compound & space group & system & method & remark & defect formation enthalpy ΔH$_f$ [eV] \\
\hline
tetragonal Ga1 In5 P6 & P$\bar{4}$m2 & neutral $\mathrm{Ga_{In}}$ center (site 1 of 3), 24-atom cell, from the pure elements & GGA-PBEsol & - & -0.29 \\
monoclinic La5 O9 Y1 & Cm & neutral $\mathrm{Li_{i}}$ center, 30-atom cell, from the pure elements & r2SCAN meta-GGA & doubtful: it includes the strain energy of another functional's geometry & 2.10 \\
orthorhombic ordered Mg$_{0.75}$Cd$_{0.25}$F$_2$ & Pmmm & neutral $\mathrm{Va_{F}}$ center (site 2 of 4), 36-atom cell, from the pure elements & GGA-PBEsol & - & 6.06 \\
rhombohedral Cd1 S1 Se1 Zn1 & R3m & neutral $\mathrm{Va_{Cd}}$ center, 28-atom cell, from the pure elements & GGA-PBEsol & - & 3.62 \\
orthorhombic Ba1 O6 Sn1 Sr1 Ti1 & Pmm2 & neutral $\mathrm{H_{i}}$ center, 30-atom cell, from the pure elements & MACE-MPA-0 (machine-learned potential) & - & 0.11 \\
cubic Au1 Cu4 Y1 & F$\bar{4}$3m & neutral $\mathrm{Au_{Cu}}$ center, 24-atom cell, from the pure elements & GGA-PBE & - & -0.32 \\
A15 Ti$_3$Ir & - & neutral $\mathrm{Ir_{Ti}}$ center, 32-atom cell, Ir-rich & r2SCAN meta-GGA & - & -2.44 \\
hexagonal Co6 Ta1 W1 & P$\bar{6}$m2 & neutral $\mathrm{N_{i}}$ center, 24-atom cell, from the pure elements & GGA-PBEsol & - & 0.31 \\
NbVO5 & Cm & neutral O vacancy (next to 1 Nb and 2 V), 28-atom cell, from the pure elements & GGA-PBEsol & - & 2.48 \\
tetragonal Fe1 Ni4 Pd2 Pt1 & P4mm & neutral $\mathrm{Va_{Ni}}$ center (next to 4 Ni, 4 Pd and 4 Pt), 32-atom cell, from the pure elements & r2SCAN meta-GGA & - & 1.25 \\
hexagonal Mo1 S4 Zr1 & P$\bar{6}$m2 & neutral $\mathrm{Zr_{Mo}}$ center, 24-atom cell, from the pure elements & optB88-vdW & - & -1.61 \\
Ge7Si & C2/m & neutral Si-on-Ge antisite (site 5 of 5), 32-atom cell, Ge-rich & PET-MAD-S 1.6 (machine-learned potential) & - & -0.01 \\